Calculated properties

[rev-vdW-DF2] Ni(iPr-dad)2 adsorbed on Ni/Si-terminated NiSi(111) precovered with 1.3 N(CH3)2 per nm², 1.54 nm² cell, iPr-dad: 1,4-diisopropyl-1,4-diazabutadiene: net Bader charge of the adsorbate = -0.11 e, adsorption-induced work function shift Δφ = -1.03 eV, maximum harmonic vibrational wavenumber of the adsorbate = 3093 cm-1
[r²SCAN+rVV10] C2H4 adsorbed on Si0.5Ge0.5(100), with OH on each dimer's Si and H on its Ge, on alternate sides of the row, coverage 0.82 per nm², intact (remark: one random arrangement of the alloy; at best metastable, as a reacted form is lower in r2SCAN+rVV10): net Bader charge of the adsorbate = 0.03 e, change in vacuum level on adsorption = -0.08 eV
[rev-vdW-DF2] Ru(Me-amd)(CO) adsorbed on Ru(10-15) precovered with 11.8 O per nm², 1.35 nm² cell, Me-amd: N,N'-dimethylacetamidinate (remark: the search may have missed a lower arrangement of the layer): net Bader charge of the adsorbate = 1.06 e, adsorption-induced work function shift Δφ = -1.17 eV, maximum harmonic vibrational wavenumber of the adsorbate = 3067 cm-1
[rev-vdW-DF2] RhCp(CO)2 adsorbed on Rh(211) precovered with 7.9 NH per nm², lateral cell area: 1.78 nm² (remark: an adsorbate's ring lies on the surface, and has nearly left its metal): net Bader charge of the adsorbate = -0.71 e, adsorption-induced work function shift Δφ = 0.39 eV, maximum harmonic vibrational wavenumber of the adsorbate = 3142 cm-1
[rev-vdW-DF2] COOH on the (321) surface of molybdenum precovered with 2.7 CH2CHCH2 species per nm², lateral cell area: 1.11 nm²: net Bader charge of the adsorbate = -1.06 e, adsorption-induced work function shift Δφ = -0.04 eV, maximum harmonic vibrational wavenumber of the adsorbate = 3519 cm-1
[rev-vdW-DF2] CHCHCCHCO adsorbed on the Ir (100) facet: net Bader charge of the adsorbate = -0.68 e, adsorption-induced work function change at a coverage of one adsorbate per 1.19 nm² = -0.32 eV, maximum harmonic vibrational wavenumber of the adsorbate = 3022 cm-1
[r²SCAN+rVV10] N2O adsorbed on germanium (100)-(2×1) with one OH and one H on every dimer, the OH groups lined up on the same side of the row, molecular adsorption, coverage 0.78 nm⁻² (remark: at best metastable, as a reacted form is lower in r2SCAN+rVV10): net Bader charge of the adsorbate = -0.02 e, change in vacuum level on adsorption = 0.06 eV
[rev-vdW-DF2] SiH2Cl adsorbed on Si-terminated TaSi2(10-12) precovered with 7.9 CH3 per nm², 1.53 nm² cell (remark: the surface itself rearranges; the layer has a lower arrangement that the search missed): net Bader charge of the adsorbate = -0.87 e, adsorption-induced work function shift Δφ = 0.15 eV, maximum harmonic vibrational wavenumber of the adsorbate = 1763 cm-1
[rev-vdW-DF2] SiHCl2 adsorbed on Ru/Si-terminated CsCl-type RuSi(110) precovered with 14.4 Si per nm², lateral cell area: 0.97 nm²: net Bader charge of the adsorbate = -0.24 e, adsorption-induced work function shift Δφ = 0.47 eV, maximum harmonic vibrational wavenumber of the adsorbate = 2134 cm-1
[rev-vdW-DF2] AlH3* on Al3Ta(110) (Al-terminated) with 17.9 Ta per nm² pre-adsorbed, lateral cell area: 1.4 nm² (remark: an adsorbed state may be short-lived): net Bader charge of the adsorbate = -0.61 e, adsorption-induced work function shift Δφ = 0.07 eV, maximum harmonic vibrational wavenumber of the adsorbate = 1348 cm-1
[rev-vdW-DF2] Ru(cyclo[CH2CHCHCHCHCH])(CO)3 adsorbed on Al/Ru-terminated RuAl(110) (remark: a ligand is bound by another atom than usual): net Bader charge of the adsorbate = -2.67 e, adsorption-induced work function change at a coverage of one adsorbate per 1.77 nm² = -0.16 eV, maximum harmonic vibrational wavenumber of the adsorbate = 3083 cm-1
[rev-vdW-DF2] CH3NHC adsorbed on Co/Si-terminated CoSi2(110): net Bader charge of the adsorbate = -0.59 e, adsorption-induced work function change at a coverage of one adsorbate per 1.21 nm² = -0.90 eV, maximum harmonic vibrational wavenumber of the adsorbate = 3381 cm-1